amorphous gallium-zinc oxide (1:5 Ga:Zn), Zn atom (bonded to 3 O; to 4 O without the defect; 2.60 Å from the defect) at an O vacancy (charge +2; the missing O was bonded to 2 Ga and 1 Zn; nearest metals Ga at 2.1 Å, Zn at 2.6 Å, Zn at 3.0 Å, Ga at 3.3 Å and Zn at 3.4 Å)
functional: DFT-r2SCAN
remark: such values missed their lab check; a learned potential made the glass
⁶⁷Zn quadrupole coupling C_Q (eQV_zz/h): 49.1 MHz
EFG asymmetry parameter η: 0.48

F-43m GaP with [Ge_P] = 1.5×10²¹ cm⁻³ (6.25% of P sites), periodic array of neutral dopants, at the undoped r2SCAN lattice, no spin-orbit coupling
functional: LAK on r2SCAN geometries
remark: the same calculation in HSE06 missed its lab check
calculated doping-induced change in the separation of the host-like conduction and valence band edges: -0.257 eV

the second transition state in the aqueous cleavage of the Si-Si bond of SiH(SiH3)2-SiH3 (a cluster model of silicon) by HF2⁻, 2 further explicit waters, etchant at 1 mol/L, associative path; at this point: Si-Si breaks
functional: ωB97M-V/SMD//B3LYP-D4
Wiberg index of the scissile Si–Si bond to the leaving group: 0.58
IAO charge on the central Si atom: 0.46 e
leaving-silicon IAO charge: -0.01 e

reaction CoCl2* + Si* → CoCl* + SiCl* on Co/Si-terminated CoSi(100) precovered with 13.7 Si per nm², 1.17 nm² cell
functional: r2SCAN+rVV10//rev-vdW-DF2
remark: this method puts whole depositions too far uphill; it may split as it lands; the surface itself rearranges; the layer rearranges into a higher form than its reference, and a lower one may exist; the slab's lower magnetic state isn't used
reaction energy with each species adsorbed separately: -1.00 eV

decomposition of SiH₂Cl₂* to SiHCl₂* + H* over silicon-terminated TaSi₂(10-12) with preadsorbed iodine (6.5 atoms/nm²), 1.53 nm² cell
functional: optB88-vdW//rev-vdW-DF2
remark: the same calculation in rev-vdW-DF2 missed its lab check on clean surfaces' barriers; the surface itself rearranges; an adsorbed state may be short-lived; it may split as it lands; the barrier may be too high, as the path starts above the reactants' lowest state; the layer rearranges into a higher form than its reference, and a lower one may exist; the search may have missed a lower arrangement of the layer
activation energy from the adsorbed reactant: 2.83 eV

diamond cubic silicon, complex of a substitutional Se dopant and a substitutional Pt dopant, in its lowest form at each charge
functional: DFT-r2SCAN
remark: the spin is unsure
Ω_rel at q = 0: 2.4 Å^3
(dE_f/dε_∥)_min over orientations, (001) biaxial strain, tension positive, q = 0: -57 meV/%
upper bound over defect orientations of the formation energy change per unit tensile biaxial strain in the (001) plane, defect charge 0: 58 meV/%
lowest slope of formation energy vs. tensile strain among defect orientations, uniaxial stress along [110], charge 0: -60 meV/%
strain sensitivity of the defect formation energy under [110] uniaxial tensile stress, signed maximum over orientations (q = 0): 114 meV/%

O vacancy with one H inside, in amorphous GaZnO (cation ratio Ga:Zn = 5:1), mean over sites
functional: DFT-HSE06
remark: a learned potential made the glass; not checked against measurements; the RPA puts such levels lower in energy; at some sites another trap is over 1 eV lower
(+/-) defect level below the bottom of the conduction band: -0.07 eV
E_c − E(+1/-1), both charge states taken after any downhill hop: -0.16 eV

the reaction Co(PF3)2* → Co(PF3)* + PF3* on Co/Si-terminated CoSi2(110)
functional: harmonic transition-state theory on r2SCAN+rVV10//rev-vdW-DF2
remark: the same calculation in rev-vdW-DF2 missed its lab check on barriers
lg(k_fwd/s⁻¹) at 200 °C: 8.2
lg(k_fwd/s⁻¹) at 300 °C: 9.0
lg(k_fwd/s⁻¹) at 400 °C: 9.6
log10 of the reverse rate constant in s⁻¹ at 300 °C, per site at unit coverages: -7.2

OH-functionalized amorphous SiO₂ at 4.1 OH/nm², etch step (*O)3SiF + HF(g) + iPrOH(g) → (*O)2SiF2 + *OH + CH3(CH(CH3)(OH))(g) (HF breaking the Si-O back bond, with iPrOH as the proton's relay), at the Si that starts bonded to F at 1.58, O at 1.60, O at 1.61 and O at 1.63 Å, whose 1.61 Å bond breaks, 1.45 nm² cell
functional: HSE06-D3(BJ)//r2SCAN+rVV10
remark: not checked against measurements; one patch of a glass that a learned potential made; one site of one small amorphous model; the reference surface relaxed to a lower form; the surface is metastable, as it has a lower form
energy change on co-adsorbing the two unreacted molecules (negative means bound): -1.47 eV

diamond (carbon), substitutional In dopant, charge +1, spin 1, about C3v symmetry, nucleus: C with 4 C at 1.52 to 1.54 Å, 3.67 Å from the atom with the most spin, mean of 6 alike
functional: DFT-HSE06
A(¹³C) principal value (smallest in magnitude): 1.72 MHz
principal ¹³C hyperfine coupling constant of intermediate magnitude: 1.83 MHz
principal ¹³C hyperfine coupling constant of largest magnitude: 4.68 MHz
core polarisation term of the ¹³C isotropic HFCC: -0.84 MHz

baddeleyite-type hafnia, complex of a S atom occupying an O lattice site and a Ca atom occupying a Hf lattice site, charge -2, on the O site with 3 Hf at 2.04 to 2.14 Å, atom: S with 4 Hf at 2.37 to 3.13 Å, 8 O at 2.66 to 3.04 Å and 1 Ca at 2.70 Å, part of the defect
functional: r2SCAN ΔSCF
remark: such values missed their lab check, which had only other elements
S 2p binding energy minus that of sulfur substituting for oxygen in charge state 0: -0.64 eV
initial-state component of the S 2p XPS chemical shift, referenced to sulfur substituting for oxygen in the 0 charge state: -0.63 eV
final-state contribution to the S 2p core-level shift relative to S on the O site in charge state 0: -0.01 eV

zinc blende cadmium telluride, complex of a Cd vacancy and a F atom occupying a Te lattice site, charge -1, atom: F with 2 Cd at 2.21 to 2.22 Å, part of the defect
functional: r2SCAN ΔSCF
remark: such values missed their lab check, which had only other elements
F 1s binding energy minus that of fluorine substituting for tellurium in charge state +1: -0.52 eV
initial-state component of the F 1s XPS chemical shift, referenced to fluorine substituting for tellurium in the +1 charge state: -0.54 eV
final-state contribution to the F 1s core-level shift relative to F on the Te site in charge state +1: 0.02 eV

surface step H₂O* + Cl* → HCl* + OH* on the Si/Ti-terminated (0001) face of Ti₅Si₃
functional: r2SCAN+rVV10//rev-vdW-DF2
remark: the same calculation in rev-vdW-DF2 missed its lab check; run without spin, with rev-vdW-DF2's change with spin added; the program warned about an electronic state
barrier height from the separately adsorbed reactants: 1.38 eV

GaF3(01-12) at its fivefold site, reaction Ga* + F* + NH3(g) → Ga(NH2)* + HF(g) at a top Ga atom (originally bonded to 5 F), 2.01 nm² cell
functional: rev-vdW-DF2//r2SCAN+rVV10
remark: not checked against measurements
ΔE_rxn for the ligand-uptake step: -0.48 eV

gaseous SnF4(OH2), name: aquatetrafluorotin
functional: CCSD(T)//ωB97X-D3(BJ)
remark: not checked against measurements
vertical IE: 14.47 eV
vertical electron affinity EA_v: 0.73 eV
adiabatic EA (anion relaxes to weakly associated fragments): 2.12 eV
anion vertical detachment energy (anion consists of loosely bound fragments): 4.48 eV

tetragonal rutile stannic oxide, Al atom occupying a Sn lattice site, net spin 2 μB at charge +1 and 1 μB at charge 0
functional: HISS
remark: such values missed their lab check
emission linewidth at 0 K for electron capture by the +1 charge state: 0.54 eV

In/Gd co-substituted wurtzite AlN with cation-site fractions of 4.17% In and 4.17% Gd, stress-free, one quasi-random Al44In2Gd2N48 cell, uniform polarization reversal through the layered hexagonal structure
functional: r2SCAN+rVV10
remark: not checked against measurements
ΔE_sw (switching barrier): 249.0 meV per formula unit
ΔE between final and initial polarization states, E_final − E_initial, with dopants kept on their original sites: 2.0 meV per formula unit
spontaneous polarization P_s (half the switched charge along c): 129.9 μC cm⁻²

clean Cu(100), Mo atom (bonded to 2 O and 2 Cl, and to Cu of the surface) of intact adsorbed MoO2Cl2, coverage 0.99 per nm²
functional: RPBE ΔSCF on r2SCAN+rVV10 geometries
remark: its lab check passed, but had no case like this; its calibration, in a metal, may not carry over; at best metastable, as a reacted form is lower; less sure for a transition metal in a compound
E_B(Mo 3d5/2) (E_F = 0, calibrated to one experimental line): 229.51 eV

intermediate of the gas-phase ligand exchange Rh(hfac)(CO)2 + AlCl3 → RhCl(CO)2 + Al(hfac)Cl2, singlet, with both the old and the new bonds; hfac: hexafluoroacetylacetonate
functional: r2SCAN-D4//ωB97X-D3(BJ)
remark: not checked against measurements
H − H(separated reactants) at 298 K: -102.7 kJ mol⁻¹

amorphous InGaZnO4, O atom (bonded to 3 Ga; 3.97 Å from the defect) at an O vacancy (charge +2; the missing O was bonded to 1 In and 2 Zn; nearest metals Zn at 2.0 Å, In at 2.2 Å, Zn at 2.4 Å, Ga at 2.7 Å and Ga at 2.7 Å)
functional: DFT-r2SCAN
remark: not checked against measurements; a learned potential made the glass; without the cell's charged background, about 0.2 eV higher per unit of positive charge; with the core hole its sign may differ
initial-state ΔBE(O 1s) vs. the O mean in the defect-free film: 0.70 eV
O 1s binding energy shift without final-state effects, relative to the same atom in the absence of the defect: -0.19 eV

reaction Ru(tmm)(CO)3* → Ru(CO)3* + tmm* on Ru(10-15) precovered with 2.4 tmm per nm², 1.69 nm² cell, tmm: trimethylenemethane
functional: optB88-vdW//rev-vdW-DF2
remark: the same calculation in rev-vdW-DF2 missed its lab check on clean surfaces' barriers; a ligand is bound by another atom than usual; the barrier may be far too high, as the path may not begin at the reactant's lowest pose
activation energy from the adsorbed reactant: 0.78 eV

antipolar Pbca-Hf₀.₅Zr₀.₅O₂ with 12.5% of the host cations replaced by yttrium and 3.12% of the oxygen sites left vacant to compensate, clamped to the polar phase's (111) plane at +2% biaxial strain, in its own lowest orientation, one quasi-random Hf14Zr14Y4O62 cell
functional: DFT-PBEsol
remark: not checked against measurements
shortest lattice parameter of the pseudocubic cell: 5.102 angstrom
middle pseudocubic lattice parameter: 5.157 angstrom
longest pseudocubic lattice constant: 5.263 angstrom

MFM capacitor at V = 0 (film: Pca21 Hf₀.₅Zr₀.₅O₂ (001), both electrodes: W (110)), 8 cation planes thick, ordered alloy, bcc W strained to fit the film, abrupt single-domain model, polarization counted from cubic fluorite, polarized from bottom to top, with one added H atom between cation planes 3 and 4 from the bottom, one per 79 Å², neutral cell
functional: PBEsol with a finer k-mesh on r2SCAN+rVV10 geometries
remark: not checked against measurements
formation energy of the added H, relative to H₂ at 0 K, uncorrected: 0.89 eV

zinc-blende InP (F-43m), interstitial P, net spin 1 μB at charge 0 and 0 μB at charge -1
functional: HISS
remark: such values missed their lab check
PL FWHM (0 K, hole capture, initial charge -1): 0.14 eV

molybdenum (211) surface, bare before adsorption, with 2.1 × 10¹⁴ Br atoms/cm² adsorbed, reaction 1/2 Br2(g) → Br(surface), 0.97 nm² cell
functional: RPBE//r2SCAN+rVV10
remark: r2SCAN+rVV10 missed its lab check; its electronic state is in doubt; r2SCAN+rVV10's magnetism here may be an artefact
coverage-averaged reaction energy, 0 → this coverage: -2.70 eV
avg. reaction energy, initial coverage 1.0 nm⁻², final coverage as stated: -2.75 eV

amorphous indium-gallium oxide (1:5 In:Ga), O atom (of those within 4 Å) whose 1s level changes most at an O vacancy holding one H (charge -1; with two electrons trapped on metals)
functional: HSE06 ΔSCF on r2SCAN geometries
remark: not checked against measurements; a learned potential made the glass; without the cell's charged background, about 0.2 eV higher per unit of positive charge; some sites may ionize in a larger cell; some sites aren't minima in HSE06; some sites include a lasting rearrangement of the glass; most sites are probably less stable than at charge +1
mean O 1s core-level binding-energy shift over 29 sites (relative to the O mean in the defect-free film): -0.42 eV
O 1s binding energy minus its mean over O atoms in the defect-free film, lowest of 29 sites: -1.45 eV
O 1s core-level binding energy shift relative to the O average in the defect-free film (maximum over 29 sites): 0.99 eV
O 1s XPS binding-energy shift from the element's average in the defect-free film (mean over the 12 sites 3-fold coordinated by Ga): -0.13 eV
O 1s core-level binding energy shift relative to the O average in the defect-free film, averaged over the 10 sites bonded to 1 In and 2 Ga: -0.62 eV

amorphous indium-gallium oxide (2:1 In:Ga), O atom (neighbours Ga at 1.82 Å (which has 4 O), Ga at 1.94 Å (5 O), In at 2.16 Å (6 O)), defect-free, quenched sample 5, 1 eV broadening, energy scale calibrated to ZnO's measured peak
functional: r2SCAN with a full core hole
remark: not checked against measurements; a learned potential made the glass
O K-edge absorption intensity at the top of peak 1 of 3 (as a cross section): 1.03 Mb
oxygen K-edge photoabsorption cross section at peak 2 of 3: 0.99 Mb
σ_abs at the 3rd of 3 O K-edge peaks: 0.39 Mb

amorphous In-Ga-Zn oxide (In:Ga:Zn = 3:1:2), O atom (bonded to 2 In and 2 Zn; 3.89 Å from the defect) at interstitial H (charge -1; as H on metal; nearest metals Zn at 1.6 Å, Zn at 1.8 Å, Zn at 3.0 Å, Zn at 3.6 Å and Ga at 3.7 Å)
functional: DFT-r2SCAN
remark: not checked against measurements; a learned potential made the glass; usually not the lowest form at this charge; includes a lasting rearrangement of the glass; without the cell's charged background, about 0.2 eV higher per unit of positive charge; with the core hole its sign may differ
initial-state ΔBE(O 1s) vs. the O mean in the defect-free film: 0.26 eV
O 1s binding energy shift without final-state effects, relative to the same atom in the absence of the defect: -0.08 eV

CoCl adsorbate on the CoAl(110) slab with mixed Al–Co termination and a pre-existing adlayer of 6.6 CH₃ units per nm², 0.91 nm² cell
functional: rev-vdW-DF2
remark: this method missed its lab check on clean surfaces; the program warned about an electronic state
shift in adsorption energy vs. the clean surface (positive if weaker): 0.58 eV

hexagonal molybdenum monocarbide (P-6m2), platinum impurity atoms dissolved, rich limits set by the pure elements or spontaneous vacancies, ignoring other compounds
functional: optB86b-vdW on r2SCAN geometries
remark: not checked against measurements
equilibrium activation energy for diffusion by the interstitial mechanism, relative to its most stable site (Mo-rich limit): 8.61 eV
equilibrium activation energy for diffusion by the interstitial mechanism, relative to its most stable site (C-rich limit): 9.06 eV

Mg/Ti co-substituted wurtzite GaN with cation-site fractions of 8.33% Mg and 8.33% Ti, (0001) film at -2% biaxial strain, one quasi-random Ga40Mg4Ti4N48 cell, uniform polarization reversal through the layered hexagonal structure
functional: DFT-PBEsol
remark: not checked against measurements
ΔE_sw (switching barrier): 545.7 meV per formula unit
ΔE between final and initial polarization states, E_final − E_initial, with dopants kept on their original sites: 3.2 meV per formula unit
spontaneous polarization P_s (half the switched charge along c): 139.2 μC cm⁻²

surface reaction cyclo[C(CHCH₃)CHCHCHCH](ads) → cyclo[C(CHCH₂)CHCHCHCH](ads) + H(ads) on Rh(100)
functional: r2SCAN+rVV10//rev-vdW-DF2
remark: not checked against measurements
reaction energy with each species adsorbed separately: -0.42 eV